Simulation summary

Sc2B3N5 (I-4m2, No. 119), at a pressure of 2 GPa / HSE06 / mean atomic volume: 8.6 A^3/atom
CaAu2P4 (I4/mmm, No. 139) / SevenNet-0 (machine-learned potential) (remark: doubtful: it relaxed to a cell whose proportions differ from the given one's by over 8%) / mean atomic volume: 21.2 A^3/atom
WNb6Pd (I4/mmm, No. 139) / HSE06 / mean atomic volume: 17.2 A^3/atom
K2Ag2TiS4 (C222, No. 21) / HSE06 / mean atomic volume: 26.0 A^3/atom
Sr2Ca2Mg2As3P (Cm, No. 8) / HISS / mean atomic volume: 26.1 A^3/atom
Cr3Al (Pm-3n, No. 223) / HSE06 / mean atomic volume: 11.6 A^3/atom
HfTiVN3 (Imm2, No. 44) / PBEsol / mean atomic volume: 9.8 A^3/atom
YTiN2 (C2/m, No. 12) / HISS / mean atomic volume: 11.5 A^3/atom
Sr2La2O2S3 (C2/m, No. 12) / r²SCAN / mean atomic volume: 25.3 A^3/atom
ruthenium dinitride (Pnnm, No. 58) / PBEsol / mean atomic volume: 8.8 A^3/atom
CaRuZn (Imma) / PBEsol / mean atomic volume: 17.5 A^3/atom
Ag4ICl3 (Pm-3m, No. 221) / GFN1-xTB (tight binding) / mean atomic volume: 23.7 A^3/atom
La2Pt2SbAs (C2/m, No. 12) / r2SCAN+SOC / mean atomic volume: 24.0 A^3/atom
MgYIr4 (F-43m, No. 216) / r²SCAN / mean atomic volume: 17.1 A^3/atom
Na2SnGeCl6 (R3, No. 146) / LDA / mean atomic volume: 25.0 A^3/atom
HfZr2Se3S3 (P1, No. 1) / rev-vdW-DF2 / mean atomic volume: 23.7 A^3/atom